According to r2SCAN meta-GGA, the (11$\bar{2}$0) facet of ZnAl$_{10}$O$_{16}$ (space group R3m) (outermost layer a half-occupied layer of Al$_4$O$_8$, subsurface ZnAl$_6$O$_8$) has a calculated gap at face of 4.24 eV.